Computed values

r2SCAN run on GaAs (F-43m), As-site Si at the 90° Ga-core Shockley partial, Burgers vector 1/6⟨112⟩, line along ⟨110⟩, glide plane (111), core structure: glide set, with the double-period reconstruction, one defect per 16.0 Å of line (remark: not checked against measurements; includes the potential of a charged line, which depends on the cell) finished: charge transition level ε(+1/-1) at the dislocation core, relative to the bulk VBM = 0.49 eV
r2SCAN run on asymmetric Σ3 (22-1)/(001) grain boundary with a [1-10] tilt axis in bcc Ta (remark: this method missed its lab check) finished: GBE = 0.902 J m⁻², excess volume per unit area = 0.09 Å
r²SCAN with HSE06 band edges run on HfZrO4 (P-1), La on Hf's site, an ordered alloy, in the growth that favours it most, with chemical potentials relative to the elements of -8.08 eV for La and -9.21 eV for Hf (remark: not checked against measurements) finished: formation energy in the +1 charge state with the Fermi level at the valence band maximum = 2.42 eV, formation energy in the -1 charge state with the Fermi level at the valence band maximum = 3.96 eV, formation energy (EF = Eg/2) = 1.27 eV
PBE0-D3(BJ)//ωB97X-D3(BJ) run on gas-phase dissociative electron attachment e⁻ + InMe2(acac) → InMe2⁻ + acac, acac: acetylacetonato (remark: not checked against measurements) finished: thermochemical onset at 0 K = 2.83 eV
transition-state theory on HSE06-D3(BJ)//r²SCAN+rVV10 run on amorphous Si3N4 with surface densities of 4.3 NH2 and 4.3 NH per nm², (cyclopentadienyl)tris(dimethylamido)hafnium adsorbed on a full inhibitor layer of benzotriazole (bound by benzotriazole + NH2* → C6H4N3* + NH3; 3.4 per nm²), 1.16 nm² cell (remark: not checked against measurements; one patch of a glass that a learned potential made; the slab has a lower form; with estimated vibrations) finished: Arrhenius activation energy of molecular desorption at 250 °C = 0.70 eV, log10(k_des/s⁻¹) for molecular desorption at 150 °C = 10.7, log10(k_des/s⁻¹) for molecular desorption at 250 °C = 12.3
RPBE ΔSCF on r²SCAN+rVV10 geometries run on clean Ir(111), Cl atom (bonded to Ti, and to Ir of the surface; one of 3 alike) of intact adsorbed TiCl4, coverage 0.98 per nm² (remark: not checked against measurements) finished: ΔBE(Cl 2p3/2) vs. Cl bonded to Ti in TiCl4(g) (adsorbate-free surface work function Φ added) = -2.34 eV
transition-state theory on rev-vdW-DF2//r²SCAN+rVV10 run on TiN(111), with a full layer of O in the places of the next N, and H on one O in three, reaction O-H* + HfCp2Cl2 → O-Hf(C5H5)2Cl* + HCl (HfCp2Cl2 = dichlorobis(cyclopentadienyl)hafnium), 0.93 nm² cell, gas at 10 Pa (remark: this method missed its lab check on sticking probabilities; a lower path may exist) finished: log10 of the net rate per site in s⁻¹ at 150 °C, for this reaction in the absence of competing ones = -9.5, log10 of the net rate per site in s⁻¹ at 250 °C, for this reaction in the absence of competing ones = -8.2, log10 of the net rate per site in s⁻¹ at 350 °C, for this reaction in the absence of competing ones = -7.3, log10 of the net rate per site in s⁻¹ at 450 °C, for this reaction in the absence of competing ones = -6.7
HSE06//r²SCAN+rVV10 run on hydroxylated monoclinic HfO2(-111), with 2.3 terminal OH and 2.3 bridging OH per nm², after replacing 1.5 OH per nm² by Br, 1.31 nm² cell finished: valence-band maximum (VBM) of the upper half-slab on the absolute vacuum scale = -7.35 eV, conduction band minimum of the slab's upper half relative to vacuum = -1.86 eV
RPBE on rescaled r²SCAN geometries run on Ag (Fm-3m), freestanding 1.16-nm-thick (110)-oriented thin film, 8 atomic layers, 300 K, current along [1-10] (remark: not checked against measurements) finished: ballistic electrical conductance per unit transverse length = 13.7 G₀/nm, ballistic conductance per unit area = 0.891 ×10¹⁵ S/m², bulk-normalized ballistic conductance per area = 1.03, conductivity relative to bulk at the same constant relaxation time = 0.988
r²SCAN ΔSCF on r²SCAN+rVV10 geometries run on OH/H-terminated Si(100)-(2×1) (one of each per dimer, all OH on the same side of the dimer row), surface O atom (bonded to H and Si; level with the surface's top heavy atom; one of 4 alike) finished: O 1s BE (vs. E_vac, one-point calibration to experiment) = 536.60 eV
r²SCAN+rVV10 run on clean Si(001)-2x1, Sb top layer, reaction As (adatom) + Sb (top layer) → As (top layer) + Sb (adatom) (incorporation of an adatom), 2.36 nm² cell finished: average As-surface bond length for an adsorbed As atom = 2.64 Å, d_avg(As–host) for the bonds of top-layer As = 2.46 Å
HSE06 on r²SCAN geometries run on amorphous Ga-Zn-O with Ga:Zn = 1:1, Zn atom (bonded to 4 O; 3.02 Å from the defect) at interstitial H (charge +1; as a hydroxyl; nearest metals Ga at 2.4 Å, Ga at 2.6 Å, Zn at 2.6 Å, Zn at 2.6 Å and Zn at 2.6 Å) (remark: such values missed their lab check; a learned potential made the glass; includes a lasting rearrangement of the glass) finished: ⁶⁷Zn C_Q = -7.4 MHz
optB88-vdW//rev-vdW-DF2 run on Si-terminated MnP-type RhSi(011) with an adlayer of SiCl (axes b < a < c), 1.58 nm² cell (remark: not checked against measurements) finished: mean formation energy per adsorbate at 12.6 per nm², referenced to SiH4(g), HCl(g) and H2(g) = -0.78 eV
HSE06-D3(BJ)//r²SCAN+rVV10 run on (10-14) MgCl2 surface, reaction Mg* + PEt3(g) → Mg(PEt3)* at a top Mg atom (originally bonded to 5 Cl), 1.56 nm² cell (remark: not checked against measurements) finished: reaction energy of the ligand uptake step = -1.42 eV
binary-encounter-Bethe (BEB) theory on Hartree-Fock orbitals with an ωB97M-V threshold run on gaseous RuCl(OH), name: chloro(hydroxo)ruthenium (remark: not checked against measurements; Hartree-Fock's electronic state may differ from DFT's) finished: total electron impact ionisation cross-section at 10 eV = 0.00471 Å², total electron impact ionisation cross-section at 12 eV = 0.171 Å², total electron impact ionisation cross-section at 15 eV = 1.25 Å², total electron impact ionisation cross-section at 20 eV = 3.36 Å², total electron impact ionisation cross-section at 30 eV = 6.30 Å², total electron impact ionisation cross-section at 50 eV = 8.78 Å²
HSE06 run on oxygen vacancy in amorphous InGaZnO4 (cooling rate 270 K/ps), 168-atom sample no. 5, Fermi level at the conduction band minimum, against ½O2 (remark: a learned potential made the glass; not checked against measurements) finished: formation energy at the most stable site in charge state 0 = 2.07 eV
PBEsol on r²SCAN+rVV10 geometries run on polar o-phase (Pca21) ZrO2 (111) layer between two grounded Pt (111) contacts, 6 cation planes thick, fcc Pt strained to fit the film, abrupt single-domain model, polarization counted from cubic fluorite (remark: the same calculation in HSE06 missed its lab check) finished: electron barrier Φe at the interface with negative bound polarization charge = 1.98 eV, Schottky barrier for electrons ΦBn (P toward the contact) = 1.90 eV, hole barrier Φh at the interface with negative bound polarization charge = 1.84 eV, Φp (P pointing toward the interface) = 1.92 eV
PBE0-D3(BJ) run on gaseous [Mg(NHtBu)2]2 finished: dipole moment = 1.20 D, highest occupied molecular orbital eigenvalue, ε_HOMO = -5.29 eV, calculated ΔE_HOMO-LUMO = 4.70 eV, ZPE correction to the electronic energy = 1448.5 kJ mol⁻¹, standard molar entropy S°_m(298 K) = 800 J/(mol K), harmonic wavenumber of the strongest infrared band = 3117 cm⁻¹
RPBE on rescaled rev-vdW-DF2 geometries run on layer of atomic O on the Al/Rh-terminated RhAl(110) surface, 5.3 O atoms/nm² (remark: the same calculation in rev-vdW-DF2 missed its lab check on pure metals) finished: mean adsorption energy per O atom (O taken from gaseous H2O minus H2, negative if exothermic) = -0.37 eV
r2SCAN run on Sb replacing Si at the Σ11 (113)[1-10] STGB in fluorite-structure CoSi2, one solute atom per 0.94 nm² (remark: not checked against measurements; the host has moments that may be an artifact; the fracture surfaces are metastable) finished: Rice-Wang change in work of separation per solute atom, solute left in its as-cleaved position (negative if embrittling) = -1.06 eV, change in work of separation per unit area (solute left in its as-cleaved position) = -0.18 J m⁻², E(solute at its as-cleaved free-surface site) − E(solute substituted in bulk CoSi2) = -1.68 eV
LAK run on La doping on the Hf site in an amorphous HfO2 capacitor stack with Pt(111) electrodes on both sides, 2.6 Å from the electrode's outer plane at interface 1, at a site bonded to 6 O, 9.9×10¹³ per cm² (remark: one site in one model; includes another atom's leaving its site; includes a wider rearrangement of the stack; another form of the defect shifts it differently; run without spin; only its sign was checked against measurements) finished: change in n-type Schottky barrier height, ΔSBH_n (positive with rising EWF) = -0.05 eV
harmonic transition-state theory on rev-vdW-DF2 run on reaction Ni(CH2CHCH2)(Cp)* + H* → Ni(Cp)* + CH3CHCH2* on Ni/Si-terminated NiSi(111) (remark: this method missed its lab check on barriers; the barrier may be far too high, as the path may not begin at the reactant's lowest pose; only an estimate, as no saddle converged) finished: log10 of the forward rate constant in site⁻¹ s⁻¹ at 200 °C and unit coverages = -0.9, log10 of the forward rate constant in site⁻¹ s⁻¹ at 300 °C and unit coverages = 1.5, log10 of the forward rate constant in site⁻¹ s⁻¹ at 400 °C and unit coverages = 3.3, log10(k_rev/s⁻¹) at 300 °C, per site at unit coverages = -15.9
harmonic transition-state theory on rev-vdW-DF2 run on the reaction TiCl4* + Si* → TiCl3* + SiCl* on Si-terminated TiSi(210) (axes b < c < a) (remark: this method missed its lab check on barriers) finished: log10(k_rev/s⁻¹) at 300 °C, per site at unit coverages = 5.7
HSE06 on r²SCAN+rVV10 geometries run on Mg-doped antipolar orthorhombic Pbca HfO2 with 3.12% Mg on the cation sites and 1.56% charge-compensating O vacancies on the O sites, clamped to the polar phase's (111) plane at -3% biaxial strain, in its own lowest orientation, one quasi-random Hf31MgO63 cell (remark: not checked against measurements) finished: ΔE relative to the polar Pca2_1 film = -22.1 meV per formula unit